Calculated properties

compound; case; functional; remark; result
T-phase (P42/nmc) Hf0.5Zr0.5O2 (112) film with 7 layers of metal ions and vacuum on both sides; Miller indices referred to a 3.6 × 3.6 × 5.2 Å cell, alternating Hf and Zr planes, clean surface; one-shot HSE06 on r²SCAN+rVV10 orbitals and geometries; "not checked against measurements; it may have no barrier to the lower form; only metastable; the k-mesh can miss a band edge"; "ionisation energy (face with the higher vacuum level) 7.37 eV; ionisation energy (face with the lower vacuum level) 7.24 eV; electron affinity (face with the higher vacuum level) 2.10 eV; electron affinity (face with the lower vacuum level) 1.97 eV"
vacuum-separated ZrO2 (-111) slab containing 6 cation layers and constructed from the monoclinic structure (space group P21/c); bare film, 1 Zr replaced by La and 1 O replaced by F per 44 Å², dopants one cation layer below the surface; r²SCAN+rVV10; "not checked against measurements; the k-mesh can miss a band edge"; "ionisation energy (face near the dopants) 7.03 eV; ionisation energy (far face) 6.54 eV; electron affinity (face near the dopants) 3.40 eV; electron affinity (far face) 2.90 eV; theoretical band gap (counting any surface states) 3.64 eV"